Compound & Space group & System & Theory & Work function φ [eV] \\
\hline
NaIn3 & C2/m & (101) surface & r²SCAN & 3.83 \\
FeNiSbAs & P2₁/m & (001) face & r²SCAN & 4.75 \\
BaCr2S5 & Fd-3m & (110) surface & r²SCAN & 5.00 \\
NaFe4N4 & P-3m1 & (10-11) surface & r²SCAN & 4.18 \\
Ta₂OsC & P6₃/mmc & (10-10) face & r²SCAN & 4.21 \\
Mo₄CH₂ & Pbam & (101) face & PBEsol & 4.27 \\
V₃PdAu₂ & C2/m & (31-1) face & r²SCAN & 3.91 \\
Mn₂Ir₃Al₂ & I4/mmm & (107) face & r²SCAN & 4.73 \\